Calculated properties

| Compound | Case | Method | Normal component of the Ge kinetic energy after 102.8 fs [eV] | Normal component of the Ge kinetic energy after 125.41 fs [eV] | Normal component of the Ge kinetic energy after 152.13 fs [eV] | Normal component of the Ge kinetic energy after 189.4 fs [eV] | Normal component of the Ge kinetic energy after 237.26 fs [eV] |
|---|---|---|---|---|---|---|---|
| bare Ge(100), with buckled dimers (p(2×2)) | recoil ejection of Ge from the surface, kick along the outward normal to the Ge atom, which has 4 Ge-Ge bonds to the surface and lies 1.62 Å below the highest atom, 1.28 nm² cell at 0 K, one trajectory after a recoil of 9.06 eV | r2SCAN molecular dynamics | 2.09 | 1.42 | 0.91 | 0.54 | 0.33 |